KMo3Se3 (P63/m): calculated and measured properties

Lattice constant a. Calculations give 8.807 Å with LDA and 9.188 Å with r²SCAN. In the lab it is 9.049 Å (Tl2Mo6Se6 type, single crystal, X-ray diffraction).

Lattice constant c. Calculations give 4.492 Å with r²SCAN and 4.436 Å with LDA. In the lab it is 4.493 Å (Tl2Mo6Se6 type, single crystal, X-ray diffraction), 4.481 Å, 4.501 Å and 4.5 Å.